Calculations on BaMnTe₃Zn [No. 63] with r2SCAN+rVV10 yield a hole mass (along a) of 0.34 m_e and a hole mass (along b) of 1.9 m_e.

With r2SCAN, we obtain for HfPd2Pt5 [Fmmm] a colour CIELAB (L*) of 86, a colour CIELAB (a*) of -1, a colour CIELAB (b*) of 2 and a colour CIELAB (C*) of 2.

With r2SCAN+rVV10, we obtain for AgBiK₂ [No. 63] a distance to the next valence band of 0.20 eV.

With r2SCAN, we obtain for LaYCuZn [P4mm] a field gradient Vzz (La) of -6.60 ×10²¹ V/m², a field gradient's asymmetry (La) of 0.00, a quadrupole coupling size (La) of 32.9 MHz, a highest NQR line (La) of 7.05 MHz, a field gradient Vzz (Y) of 3.15 ×10²¹ V/m² and a field gradient's asymmetry (Y) of 0.00.

With r2SCAN, we obtain for LaPt4Al6 [P-6m2] an interband ε2 (0.5 eV) of 76, an interband ε2 (0.75 eV) of 66, an interband ε2 (1 eV) of 34, an interband ε2 (1.25 eV) of 23, an interband ε2 (1.5 eV) of 17 and an interband ε2 (2 eV) of 13.

Calculations on alpha-indium(III) iodate with r2SCAN yield an energy above hull of 9 meV/atom, a cohesive energy of 3.03 eV/atom, a density of 5.01 g/cm³ and a formation energy with spin-orbit coupling of -0.575 eV/atom.

With r2SCAN+rVV10, we obtain for Am₃N₂ [No. 164] a volume of 19.4 Å³ per atom.

Calculations on BrFHg₂ [No. 8] with r2SCAN+rVV10 yield a hole density of states mass of 1.1 m_e, an effective density of valence states at 300 K of 3e+19 per cm³ and a distance to the next valence band of 0.80 eV.